| formula | space group | theory | remark | result | measured |
|---|---|---|---|---|---|
| hexagonal Y₄GeN₃ | P6₃/mmc, No. 194 | r²SCAN | - | interband contribution to ε2 at 3 eV 6.3; interband contribution to ε2 at 5 eV 5.0 | - |
| tetragonal VMg₄O₅ | I4/m, No. 87 | r2SCAN+U | - | elastic stiffness C16 -4.0 GPa | - |
| orthorhombic KRbAs₃ | Fmmm, No. 69 | r2SCAN+rVV10 | - | Bader partial charge averaged over Rb sites 0.77 e; Bader partial charge averaged over K sites 0.78 e; Bader partial charge averaged over As sites -0.52 e | - |
| tetragonal AuCuSrGe₂ | I4̄m2, No. 119 | r²SCAN | - | Fermi-level DOS including spin-orbit effects 0.30 per eV per atom | - |
| monoclinic GaYRb₂Br₆ | P2₁/c, No. 14 | r2SCAN+rVV10 shifted to the HSE06 gap | - | direct absorption edge (α = 1 μm⁻¹) 4.09 eV; calculated optical absorption onset relative to Eg 0.10 eV; direct absorption edge (α = 10 μm⁻¹) 4.24 eV; direct contribution to the absorption coefficient at 589 nm 0.00 per μm; limiting efficiency of a 0.5-micrometre-thick solar cell based on the direct absorption spectrum 0.0 % | - |
| Hf2NbRh | P4/mmm | r²SCAN | - | Fermi-level DOS including spin-orbit effects 1.03 per eV per atom; SOC-corrected cohesive energy 6.32 eV atom⁻¹ | - |
| rhombohedral In₂PrTlI₆ | R3, No. 146 | r2SCAN+rVV10 | 4f levels left out | calculated Eg 2.5 eV | - |
| monoclinic CuAg₂BaF₆ | P2₁/c, No. 14 | r²SCAN | - | E_f -2.2 eV atom⁻¹ | - |
| Ca3AcTi4O12 | Pm | r2SCAN+U | - | calculated Eg (insulating spin channel) 3.47 eV | - |
| SmTmS3 | Pnma | r²SCAN | - | electron DOS mass mde 0.38 m0; effective density of states in the conduction band at 300 K 6e+18 per cm³; energy separation to the next conduction band 0.64 eV; effective mass of holes 0.93 m0; m*_DOS,h 2.1 m0; 300 K effective density of valence-band states NV 7.5e+19 per cm³ | - |
| orthorhombic AuGdBaSe₃ | Cmcm, No. 63 | r2SCAN+rVV10 | - | electric field gradient (EFG) Vzz at barium nuclei 1.20 ×10²¹ V/m²; (Vxx − Vyy)/Vzz at the Ba site 0.00; Ba quadrupolar coupling constant CQ (absolute value) 6.87 MHz; highest zero-field quadrupole resonance frequency of the Ba nuclei 3.43 MHz; electric field gradient (EFG) Vzz at gadolinium nuclei 5.24 ×10²¹ V/m²; (Vxx − Vyy)/Vzz at the Gd site 0.49 | - |
| Cu3ZnAl2 | P4/mmm | r²SCAN | - | elastic stiffness C11 153 GPa; elastic stiffness C12 129 GPa; elastic stiffness C13 125 GPa; elastic stiffness C33 172 GPa; elastic stiffness C44 115 GPa; elastic stiffness C66 85.7 GPa | - |
| trigonal BeTe | P3̄m1, No. 164 | r2SCAN+rVV10 | - | calculated minimum direct band gap 2.99 eV; calculated band gap including spin-orbit coupling 1.92 eV | BeTe (F-43m): smallest direct gap = 4.2 eV; BeTe (zinc blende, F-43m): band gap = 2.8 eV (300 K, indirect, optical reflection) |
| tetragonal MgCs₃F₅ | I4/mcm, No. 140 | r²SCAN | - | conduction-band effective mass 0.49 m0 | - |
| monoclinic Sn₂Ba₃N₂ | P2₁/m, No. 11 | r2SCAN+rVV10 | - | average Bader volume per Ba atom 28.8 Å3; average Bader volume per Sn atom 37.9 Å3; average Bader volume per N atom 18.9 Å3 | - |
| tetragonal CuBa₃ | P4/mmm, No. 123 | r²SCAN | - | reflectance trough wavelength 740 nm; reflectance at the dip 49 % | - |
| Ag2MgInTe4 | I-4 | r2SCAN+rVV10 | - | ratio of absorption cross-section to particle volume for a small sphere suspended in water at wavelengths of 400 to 700 nm 6.7 μm²/μm³; ratio of absorption cross-section to particle volume for a small sphere suspended in water at wavelengths of 700 to 1350 nm 12 μm²/μm³ | - |
| monoclinic Hf₄S | P2/c, No. 13 | r²SCAN | - | interband contribution to ε2 at 3 eV 13; interband contribution to ε2 at 5 eV 7.8 | - |
| orthorhombic In₄Sr₂Ba | Immm, No. 71 | r²SCAN | - | real relative permittivity (n² − k²) at 633 nm -5.2; ε2 at 633 nm 22 | - |
| monoclinic MnSb₂N₄H₈S₄ | C2/c, No. 15 | r2SCAN+rVV10 | - | elastic stiffness C46 6.6 GPa | - |
| SrLaTiO4 | Aem2 | r2SCAN+U | - | La quadrupolar coupling constant CQ (absolute value) 74.0 MHz; highest zero-field quadrupole resonance frequency of the La nuclei 15.3 MHz; electric field gradient (EFG) Vzz at titanium nuclei -7.87 ×10²¹ V/m²; (Vxx − Vyy)/Vzz at the Ti site 0.09; Ti quadrupolar coupling constant CQ (absolute value) 47.0 MHz; highest zero-field quadrupole resonance frequency of the Ti nuclei 10.1 MHz | - |
| Sr2CuAu6Sn | C2/m | r²SCAN | - | number of 3d electrons per copper atom in filled states 9.8; Cu 3d-band center vs. EF (occupied states) -2.59 eV; number of 5d electrons per gold atom in filled states 9.8; Au 5d-band center vs. EF (occupied states) -4.60 eV; number of 5s electrons per tin atom in filled states 1.6; Sn 5s-band center vs. EF (occupied states) -7.65 eV | - |
| tetragonal Ir₃MnY₂P₄ | P4̄m2, No. 115 | r²SCAN | metallic, and in good metals electrons carry most of the heat | bulk-to-shear modulus ratio 2.96; vl 4.97 km s⁻¹; transverse speed of sound 2.40 km s⁻¹; mean acoustic wave velocity 2.70 km s⁻¹; Debye temperature θD 317 K; minimum phonon thermal conductivity 0.85 W/mK | - |
| CaYIn2Te4 | P2/m | r2SCAN+rVV10 | - | Ca 3d partial density of states at the Fermi level per eV per Ca atom 0.32; Y 4d partial density of states at the Fermi level per eV per Y atom 0.37; In 5s partial density of states at the Fermi level per eV per In atom 0.68; In 5p partial density of states at the Fermi level per eV per In atom 0.034; Te 5s partial density of states at the Fermi level per eV per Te atom 0.016; Te 5p partial density of states at the Fermi level per eV per Te atom 0.33 | - |